Crystal; Symmetry; Functional; ρ [g/cm^3]; Decomposition energy ΔEd (compound minus competing phases) [meV/atom]; Cohesive energy [eV per atom]; Electronic DOS g(EF) [per eV per atom]
HgNb6Te8; P-3, no. 147; r2SCAN meta-GGA; 7.93; 3; 4.33; 0.42